First-principles data

- amorphous SiO₂ bearing 4.1 OH groups per square nanometer, Si atom (in Cl3Si; bonded to 3 Cl, and to O of the surface) of the adsorbed product of the step O-H* + Si(nPr)Cl3 → O-SiCl3* + C3H8, θ = 0.69 nm⁻²: r2SCAN ΔSCF on r2SCAN+rVV10 geometries (remark: not checked against measurements; one small patch, and a learned potential made the glass; the surface is metastable, as it has a lower form; the product may have lower forms) core-level Si 2p3/2 binding-energy shift (relative to Si bonded to C and 3 Cl in gaseous Si(nPr)Cl3) 0.70 eV, initial-state part of the Si 2p3/2 shift (relative to Si bonded to C and 3 Cl in gaseous Si(nPr)Cl3) 1.12 eV, final-state (screening) part of the Si 2p3/2 shift (relative to Si bonded to C and 3 Cl in gaseous Si(nPr)Cl3) -0.42 eV